First-principles data

1. ordered FePd₂Se₀.₅S₁.₅ [Cm]: HSE (remark: doubtful: it includes the strain energy of another functional's geometry) heat of formation -0.10 eV per atom